First-principles data

With HSE06 hybrid DFT, we obtain for HfOS (hafnium oxysulfide) [P2₁3] a calculated least direct gap of 4.77 eV.
Calculations on YPtP [P6̄m2] with DFT (PBEsol) yield a phonon-limited resistivity at 300 K of 30 μΩ cm.
Calculations on NaAlSi₃O₈ [C2] with r2SCAN meta-GGA yield a static permittivity of 6. When NaAlSi3O8 (albite, P-1) is measured, the static permittivity is 6.
With r²SCAN+rVV10, we obtain for MgTiNi2Sb2 [I-42d] a volume of 17 Å³/atom.
With r2SCAN meta-GGA, we obtain for Sc₃NbH₈ [I4/mmm] a net moment of 0.0 μB/atom.
Calculations on CsNaHfF₆ [Pnma] with r²SCAN+rVV10 yield a density of 4.80 g/cm³, an energy above competing phases of 20 meV/atom and a cohesive energy of 5.25 eV/atom.
With r2SCAN meta-GGA, we obtain for BeSi₃P₂ [I4̄m2] a density of 2.40 g/cm³, an energy above competing phases of 44 meV/atom and a cohesive energy of 4.35 eV/atom.
Calculations on BaPt₂ [P6/mmm] with r²SCAN, from the optical spectrum yield a plasma energy of the free electrons of 1.15 eV.
With optB86b-vdW, we obtain for gray antimony (Sb) an energy of formation of 0.0 eV/atom. As measured, Sb (amorphous, IV, explosive) has a formation enthalpy of 2.54 kcal/mol (298 K, relative to crystalline Sb III).
With r2SCAN meta-GGA, we obtain for Zr2Nb2MoAl [C2/m] (remark: the magnetic order is undecided) a net moment of 0.1 μB/atom.
With r2SCAN meta-GGA, we obtain for K2BiScO4 [C2/m] a net moment of 0.0 μB/atom.
Calculations on Li₃MnCuAs₂ [P6₃mc] with r2SCAN meta-GGA yield a volume of 16 Å³/atom.